Simulation summary

- β-Si3N4 [P63/m], interstitial Fe, net spin 3 μB at charge -1 and 2 μB at charge -2, in a metastable form at charge -1: DD-r2SCAN (remark: a lower electronic state was found; such values missed their lab check) emission FWHM at 0 K for electron capture in charge state -1 0.51 eV
- monoclinic HfO₂, P-for-O substitution, on the O site with 3 Hf neighbours at a mean 2.08 Å, net spin 0 μB at charge +5 and 1 μB at charge +4, in a metastable form at charge +4: HISS (remark: it has rearranged away from the named sites; one charge is never the lowest (negative U); an unsure charge correction; the host also self-traps holes; such values missed their lab check) emission FWHM at 0 K for hole capture in charge state +4 0.57 eV
- 4H-SiC [#186], Pd-for-Si substitution, on the hexagonal site of Si, net spin 3 μB at charge -1 and 2 μB at charge -2: DD-r2SCAN (remark: such values missed their lab check) emission FWHM at 0 K for electron capture in charge state -1 0.34 eV, emission FWHM at 0 K for hole capture in charge state -2 0.34 eV
- diamond cubic Si [#227], Au-H pair (Au_Si–Hᵢ), net spin 1 μB at charge +1 and 2 μB at charge 0: HSE06 (remark: the spin is unsure; such values missed their lab check) emission FWHM at 0 K for electron capture in charge state +1 0.11 eV, emission FWHM at 0 K for hole capture in charge state 0 0.10 eV